[rev-vdW-DF2 with HSE06 band edges] cubic BAs (space group F-43m), Ru on B's site, with the pure elements as reservoirs (remark: not checked against measurements): formation energy with Fermi level in mid gap = 3.01 eV, most stable charge with Fermi level in mid gap = 1 e
[r2SCAN+rVV10 with HSE06 band edges] 3R-molybdenum disulfide (space group R3m), Naᵢ, chemical potentials referenced to the elemental phases (remark: a lower state may be missing; not checked against measurements): formation energy with Fermi level in mid gap = -0.50 eV, most stable charge with Fermi level in mid gap = 1 e
[rev-vdW-DF2 with HSE06 band edges] 3C-silicon carbide (space group F4̄3m), Clᵢ, chemical potentials referenced to the elemental phases (remark: a lower state may be missing; not checked against measurements): formation energy with Fermi level in mid gap = 7.80 eV, most stable charge with Fermi level in mid gap = 1 e
[HSE06] wurtzite indium nitride (space group P6₃mc), Si_In, chemical potentials referenced to the elemental phases (remark: an unsure finite-size correction; not checked against measurements): formation energy with Fermi level in mid gap = -3.42 eV, most stable charge with Fermi level in mid gap = 1 e, formation energy with Fermi level at valence band top (charge +1) = -3.76 eV
[r2SCAN with HSE06 band edges] B4C (space group Cm), interstitial Fe, in the growth that favours it most, with chemical potentials relative to the elements of -0.38 eV for Fe (remark: a lower state may be missing; not checked against measurements): formation energy with Fermi level in mid gap = 4.19 eV
[HSE06] wurtzite CdSe (space group P63mc), interstitial Na, with the pure elements as reservoirs (remark: a lower state may be missing; not checked against measurements): formation energy with Fermi level in mid gap = -1.28 eV, most stable charge with Fermi level in mid gap = 1 e, formation energy with Fermi level at valence band top (charge +1) = -2.08 eV
[HSE06] 2H-WSe2 (space group P63/mmc), Ti on W's site, with the pure elements as reservoirs (remark: a hybrid suits this metal reservoir poorly; not checked against measurements): formation energy with Fermi level in mid gap = -1.30 eV, most stable charge with Fermi level in mid gap = -1 e, formation energy with Fermi level at valence band top (charge -1) = -0.55 eV, formation energy with Fermi level at valence band top (charge -2) = 0.27 eV
[r2SCAN with HSE06 band edges] Pb2ZrTiO6 (space group R3m), H on O's site, on the 9b site with 1 Ti + 1 Zr neighbours at a mean 2.05 Å, with the pure elements as reservoirs (remark: not checked against measurements): formation energy with Fermi level in mid gap = 3.54 eV, most stable charge with Fermi level in mid gap = 1 e
[HSE06] Zn2SnO4 (space group P4122), B on Zn's site, on the 4a site with 6 O neighbours at a mean 2.13 Å, with the pure elements as reservoirs (remark: not checked against measurements): formation energy with Fermi level in mid gap = -1.72 eV, most stable charge with Fermi level in mid gap = 1 e, formation energy with Fermi level at valence band top (charge +1) = -3.39 eV
[r2SCAN with HSE06 band edges] polar orthorhombic zirconia, La_Zr, chemical potentials referenced to the elemental phases (remark: not checked against measurements): formation energy with Fermi level in mid gap = 1.74 eV, most stable charge with Fermi level in mid gap = -1 e
[r2SCAN with HSE06 band edges] diamond cubic silicon (space group Fd3̄m), Moᵢ, chemical potentials referenced to the elemental phases (remark: a lower state may be missing; not checked against measurements): formation energy with Fermi level in mid gap = 2.28 eV, most stable charge with Fermi level in mid gap = 0.00 e
[HSE06] CuAu-ordered Ga₀.₅Al₀.₅As, N_As, ordered alloy, elemental reference states for all atomic chemical potentials (remark: not checked against measurements): formation energy with Fermi level in mid gap = 0.88 eV, most stable charge with Fermi level in mid gap = 0.00 e, formation energy with Fermi level at valence band top (charge 0) = 0.88 eV
[HSE06] wurtzite BeO (space group P63mc), Cl on O's site, with the pure elements as reservoirs (remark: not checked against measurements): formation energy with Fermi level in mid gap = 6.21 eV, most stable charge with Fermi level in mid gap = 1 e, formation energy with Fermi level at valence band top (charge +1) = 1.43 eV, formation energy with Fermi level at valence band top (charge -1) = 17.99 eV
[r2SCAN with HSE06 band edges] ferroelectric lithium niobate, Ta_Li, chemical potentials referenced to the elemental phases (remark: not checked against measurements): formation energy with Fermi level in mid gap = -4.58 eV, most stable charge with Fermi level in mid gap = 4 e
[HSE06] Al7 B1 N8 (space group Cm), Be_B, ordered alloy, elemental reference states for all atomic chemical potentials (remark: not checked against measurements): formation energy with Fermi level in mid gap = -1.01 eV, most stable charge with Fermi level in mid gap = -1 e, formation energy with Fermi level at valence band top (charge 0) = 0.75 eV, formation energy with Fermi level at valence band top (charge -1) = 1.52 eV
[rev-vdW-DF2 with HSE06 band edges] rutile titanium dioxide, La_Ti, chemical potentials referenced to the elemental phases (remark: not converged with the cell's size; not checked against measurements): formation energy with Fermi level in mid gap = 2.19 eV, most stable charge with Fermi level in mid gap = -1 e